First-principles data

Compound; Symmetry; Functional; Result
SrIn6Zn4; P-6m2; MACE-MPA-0 (machine-learned potential); mean atomic volume 24 Å³/atom
Pb4GeTe5; I4; DFT-PBEsol; calculated Eg (direct) 0.681 eV